DFT results

crystal; symmetry; system; experimental value; functional; computed energy band gap [eV]
Ge2Ga2Se5; P-3m1, trigonal; pressure: 6 GPa; -; rev-vdW-DF2; 0.00
YInTe2Cl2; -; sheet, +2.4% biaxial strain in its plane; -; GGA-PBE; 1.88
Ni3Cu3Sn2; Pmm2, orthorhombic; (001)-plane biaxial strain: -1.2%; -; DFT-LDA; 0.00
Y2InGaO6; P-6m2, hexagonal; +3% (0001) biaxial strain, out-of-plane dimension fixed; -; HSE06@PBE; 3.63
Sc3LaC; Pm-3m, cubic; -; -; GGA-PBE; 0.00
51R-SiC; R3m, rhombohedral; -; SiC (6H, P63mc): band gap 2.9 eV; GFN1-xTB (tight binding); 2.27
SiGe; P-3m1; on the lattice of SiSn; Si0.5Ge0.5 (alloy, amorphous): optical gap 1.43 eV (film, hydrogenated a-Si,Ge:H, about 50 at.% Ge, magnetron sputtered, Tauc plot); MS2; 0.00
Co2PtPdSi4; Pm; -; -; SCAN; 0.00